When Hf1 S1 Se1 (space group P2$_{1}$/m, no. 11) is calculated with r2SCAN+rVV10, the volume is 24.0 Å³/atom.